Calculated properties

With r²SCAN+D3(BJ), we obtain for TiCdLiNaO4 (#82) an average high-frequency dielectric constant of 3.397, a long-wavelength index of refraction (isotropic average) of 1.843 and a linear birefringence (e-ray index minus o-ray index) of 0.050.
With r²SCAN+rVV10, we obtain for BiSc3SeTe5 (#8) (-1% biaxial strain in the (100) plane) a ΔE vs. the undeformed cell of 1.698 meV per atom and a mean in-plane stress (negative in compression) of -0.910 GPa.
Calculations on Ca5Cu (P4/mmm) with BLYP yield an electronic DOS in a window of about ±0.4 eV centered on the Fermi energy of 1.126 states/eV per atom.
With DFT (PBEsol), we obtain for Hf4IrAu (P4/mmm) a formation energy from the elements of -0.55 eV atom⁻¹.
With hybrid DFT (HSE06), we obtain for Fe2YMg2 (#139) an electronic DOS in a window of about ±0.2 eV centered on the Fermi energy of 0.557 states/eV per atom, a spin polarisation of the electronic states near the Fermi level of -10.35 % and a largest atomic spin magnetic moment of 3.050 μ_B.
Calculations on Rh6Lu2YCa3 (#65) with DFT (r2SCAN) yield a lowest q = 0 optical phonon frequency ν_opt (minus sign if imaginary) of 78.01 1/cm.
With r²SCAN+SOC, we obtain for PbBa2F6 (#71) a formation energy from the elements of -3.59 eV atom⁻¹.
With DFT (PBEsol), we obtain for GaAgMg6 (#139) a resistivity ρ at 300 K of 8.3 uOhm cm.
With MACE-MPA-0 (machine-learned potential), we obtain for Zn2HgCdS4 (#160) a lowest q = 0 optical phonon frequency ν_opt (minus sign if imaginary) of 27.51 1/cm.
With DFT (r2SCAN), we obtain for V3Mo2 (R-3m) (-2.25% uniaxial strain along [0001], other dimensions held) a lowest q = 0 optical phonon frequency ν_opt (minus sign if imaginary) of 214.3 1/cm.
With DFT (r2SCAN), we obtain for LiIO3 (P63) (+1.6% biaxial strain in the (0001) plane, other dimensions held) a ΔE vs. the undeformed cell of 2.528 meV per atom and a mean in-plane stress (negative in compression) of 1.830 GPa.
Calculations on wurtzite BeS with DFT (r2SCAN) (remark: without LO-TO splitting) yield a highest optical phonon frequency at Γ of 606 1/cm.
With rMS-RPBEl, we obtain for GaNi4Lu (#216) an average volume per atom of 13.2 A^3/atom.
With DFT (r2SCAN), we obtain for Ga3PtSc2 (#156) a density of 7.623 g/cm3, a mean NN distance of 2.637 Å, a lattice parameter a of 4.282 Å, a unit-cell parameter c of 6.777 Å and a mean distance between the platinum site and the 10 closest atoms of 2.796 Å.
With optB86b-vdW, we obtain for CaHP (Pnma) an average volume per atom of 17.3 A^3/atom.
Calculations on Mn3Ru (Pm-3m) with GAM (remark: doubtful) yield a lowest q = 0 optical phonon frequency ν_opt (minus sign if imaginary) of 161.1 1/cm.